Q: What does DFT (PBEsol) give for CdZnS2 in #156 (-1% uniaxial strain along [0001])?
A: The average electron effective mass is 0.14 mₑ.

Task: estimate the DFT (PBE) result for PdPtSbBi in #156 (+5.4% shear strain between [11-20] and [0001]).
Answer: density of states N(E) averaged over approximately E_F ± 0.2 eV 0.552 states/eV per atom, Fermi-surface average of v_F 6.940 10⁵ m/s, strain energy 5.962 meV atom⁻¹ and shear stress τ 1.543 GPa

Task: estimate the TPSS result for Mg2ZrTiO6 in #25.
Answer: calculated direct gap E_g,dir 3.200 eV

Q: What does DFT (PBEsol) give for HfSn3S8 in P-4m2?
A: The crystal density is 5.019 g/cc, the ⟨d_NN⟩ is 2.485 Å, the lattice parameter a is 4.256 Å, the cell length c is 14.45 Å and the ⟨d⟩ from the S site to its 2 NNs is 2.485 Å.

Q: What does r²SCAN+rVV10 give for Mg2SnSiO6 in #146?
A: The mean atomic volume is 9.8 Å³ per atom.

Task: estimate the optB88-vdW result for SnGe7Si2 in R3m (+2% biaxial strain in the (0001) plane) (remark: doubtful).
Answer: density of states N(E) averaged over approximately E_F ± 0.2 eV 0.038 states/eV per atom

Q: What does DFT-LDA give for beta-CoAl?
A: The mean atomic volume is 10.8 Å³ per atom.

Task: estimate the DFT (PBEsol) result for SnSi2 in #225.
Answer: ΔH_f 0.68 eV atom⁻¹

Task: estimate the PET-OMAD-S+D3(BJ) (machine-learned potential) result for chalcopyrite CuGaSe2 in #122 (+1.5% biaxial strain in the (001) plane) (remark: without LO-TO splitting).
Answer: maximum zone-center phonon frequency (no LO-TO splitting) 248 1/cm
In the lab, unstrained CuGaSe2 (chalcopyrite, I-42d) shows a highest zone-centre phonon of 273 cm⁻¹ (single crystal, E mode, Raman).

Q: What does r2SCAN meta-GGA give for TiNbN2 in #187 (+3% uniaxial strain along [0001], other dimensions held)?
A: The calculated bandgap energy is 0.00 eV.

Q: What does DFT (PBE) give for CuAu-ordered InGaSb2 in #115?
A: The mean atomic volume is 33.5 Å³ per atom.

Task: estimate the MACE-MPA-0 (machine-learned potential) result for Sc5BN6 in #155.
Answer: lowest optical-branch frequency at the BZ center (negative for an imaginary mode) 68.66 1/cm

Q: What does DFT (PBE) give for chalcopyrite CuGaTe2 in I-42d (+1.5% uniaxial strain along [001], other dimensions held)?
A: The ⟨d_NN⟩ is 2.628 Å, the minimum first-shell distance around Cu is 2.605 Å and the maximum distance from Cu to its first-shell neighbors is 2.605 Å.

Task: estimate the PBE+D3(BJ) result for Sn2Ge2S7Se in #156.
Answer: mean atomic volume 21.3 Å³ per atom

Q: What does DFT (PBEsol) give for MgTe3 in #113 (remark: doubtful)?
A: The mean atomic volume is 32.8 Å³ per atom.

Q: What does DFT (PBE) give for Sr2TiMoTe6 in #164?
A: The mean atomic volume is 31.1 Å³ per atom.